First-principles data

Calculations on Au2Pd3Pt [P4/mmm] with GGA-PBEsol yield a volume of 15.4 Å³/atom. With SevenNet-0 (machine-learned potential), we obtain for TaCu2LiSe4 [P-42m] an elastic constant C44 of 4.21 GPa and a Poisson's ratio (Hill average) of 0.276. With r²SCAN, we obtain for Br substituting for I in Mo3S3I [R-3] (1 in 4) a substitution energy of -0.51 eV. Calculations on Ca substituting for Mg in MgCd3Zn2O6 [R3] (1 in 4) with MACE-MPA-0 (machine-learned potential) yield a substitution energy of -0.64 eV. Calculations on a tungsten dopant on a vanadium site (14-fold site) in Fe3Ru3V2 [R3m] (1-in-8 replacement) with r²SCAN (remark: doubtful: it includes the strain energy of another functional's geometry) yield a substitution energy of 0.80 eV. With LDA, we obtain for a (101)-oriented Co2Rh surface [P4/nmm] (slab thickness = 10.0 Å) a work function of 4.69 eV. With evGW0@r2SCAN, we obtain for a neutral titanium self-interstitial in TiHf2GeO8 [P2] (cell size N_atoms = 36) a calculated widest gap near the Fermi level of 2.029 eV and a calculated gap between filled and empty levels of 1.923 eV. With r²SCAN, we obtain for a rhodium dopant on a tungsten site in tetragonal WO3 [P4/ncc] (12.5% Rh-doped) (remark: doubtful: the moment doesn't fit the electron count, so bands are partly filled on this k-mesh) a net spin moment of the cell of 2.845 μB and a largest spin moment on one atom of 0.984 μB. Calculations on HfTiIr2Ni4Ge4 [I4mm] with GGA-PBEsol yield a calculated band gap of 0.00 eV. Calculations on the (100) surface of LaBi3 [I4/mmm] (9.4 Å film) with HSE06 (remark: doubtful: it includes the strain energy of another functional's geometry) yield a surface energy of 0.58 J/m2. Calculations on the (110) surface of AlN [P42/mnm] (9.4 Å film) with LDA yield an electron affinity of 3.61 eV. Experimentally, AlN (wurtzite, P63mc) has an electron affinity of 1.9 eV (298 K). With MVS, we obtain for a (100)-oriented NdOBr surface [P4/nmm] (slab thickness = 4.0 Å) an ionization energy of 6.24 eV. With HSE12, we obtain for Pt2Si [P31m] a density of states within about 0.4 eV of the Fermi level of 0.147 states/eV per atom. With r2SCAN+D4, we obtain for SrCaZnAs2 [Cmc21] a volume of 24.8 Å³/atom. With MACE-MPA-0 (machine-learned potential), we obtain for a neutral missing titanium atom in Ti2PbO5 [Pmmn] (32-atom cell, μ_i = μ_i(pure element)) a formation energy of 11.07 eV. Calculations on a (001)-oriented film of HgKSe (film thickness ~7 Å, plane indexed on the ordered lattice, Cs replacing the outermost K atoms) with optB88-vdW yield an ionization energy of 2.33 eV. Calculations on Ca2Pd6Ga [C2/m] with HSE06 yield a density of states within about 0.4 eV of the Fermi level of 0.255 states/eV per atom. With GGA-PBEsol, we obtain for a (010)-oriented Hf3Fe2Si4 surface [C2/m] (slab thickness = 3.9 Å) a work function of 4.45 eV. Calculations on an ultrathin sheet of HfLi2Cl6 [R-3] (thickness of 2 layers) with r2SCAN+D3(BJ)-ATM yield a cleavage energy of 0.17 J/m2. Calculations on a neutral missing gallium atom in GaTa6Sb [Pm-3] (cell size N_atoms = 32) with GGA-PBEsol yield a density of states within about 0.4 eV of the Fermi level of 1.019 states/eV per atom. Calculations on Ga4RhIr2Ba [R-3m] with vdW-DF-C09 yield a density of states within about 0.4 eV of the Fermi level of 0.433 states/eV per atom. Calculations on Co8Cr [I4/mmm] with GGA-PBEsol (remark: doubtful) yield a density of states within about 0.4 eV of the Fermi level of 1.265 states/eV per atom, a spin polarisation near the Fermi level of -45.00 % and a largest spin moment on one atom of 1.610 μB. Calculations on a tungsten dopant on a niobium site in Heusler AlRu2Nb (1-in-8 replacement) with r²SCAN yield a density of states within about 0.4 eV of the Fermi level of 0.250 states/eV per atom. With GGA-PBEsol, we obtain for Co3MnB2 [Fmm2] a density of states within about 0.4 eV of the Fermi level of 0.879 states/eV per atom, a spin polarisation near the Fermi level of -22.34 % and a largest spin moment on one atom of 2.216 μB. Calculations on neutral lithium on the uranium site in ULi2N2 [P-3m1] (cell size N_atoms = 30) with HSE06 yield a density of states within about 0.4 eV of the Fermi level of 0.092 states/eV per atom, a spin polarisation near the Fermi level of 95.96 %, a net spin moment of the cell of 7 μB and a largest spin moment on one atom of 1.564 μB. With LDA, we obtain for a (10-10)-oriented Zn3SeTe2 surface [P6_3mc] (slab thickness = 10.9 Å) an ionization energy of 5.35 eV. Calculations on a magnesium dopant on an arsenic site in AsOF [P2_1/c] (1-in-8 replacement) with GW (G0W0@r2SCAN) (remark: doubtful) yield a calculated widest gap near the Fermi level of 3.227 eV. With HSEsol, we obtain for an ultrathin sheet of ZnPbSeTe [P3m1] (thickness of 2 layers) (remark: doubtful) an electron affinity of 4.70 eV. Calculations on a (100)-oriented Na4KI5 surface [Immm] (slab thickness = 6.9 Å) with HSE12 yield a calculated band gap of 4.14 eV. Calculations on a (110)-oriented BiCa surface [P4/mmm] (slab thickness = 13.1 Å) with r2SCAN+D3(BJ) yield a work function of 3.64 eV. With HSEsol+SOC, we obtain for the (100) surface of IrGa2O6 [Pnnm] (9.0 Å film) a density of states within about 0.2 eV of the Fermi level of 0.236 states/eV per atom. With vdW-DF-cx, we obtain for a (101) film of Ti3Mo2Zn (about 9 Å thick ({310} on the underlying cubic axes), with Nb for the outermost Ti) a work function of 3.23 eV.